We ran DFT-PBEsol on ⅔ Cl + ⅓ As on Ge(111) at +3% strain (remark: counted from the hydrogen-terminated face) and found that its additional surface stress is 0.405 N/m.
We ran DFT-PBEsol on H on Si(111) at +1% strain (remark: counted from the hydrogen-terminated face) and found that its additional surface stress is 0.000 N/m.
When NC on the Si face of 3C-SiC(111) at −3% strain is calculated with VASP (PBE) (remark: counted from the hydrogen-terminated face), the additional surface stress is -3.80 N/m.
We ran VASP (PBE) on zinc-blende SiC(111) with CN bound to its C face (strain −1%) (remark: counted from the hydrogen-terminated face) and found that its additional surface stress is -2.96 N/m.
When Br-terminated Si-face 3C-SiC(111) under −1.03% strain is calculated with DFT-PBEsol (remark: counted from the hydrogen-terminated face), the additional surface stress is -10.3 N/m.
We ran our DFT code (LDA) on Br-terminated Si-face 3C-SiC(111) under −2% strain (remark: counted from the hydrogen-terminated face) and found that its additional surface stress is -10.7 N/m.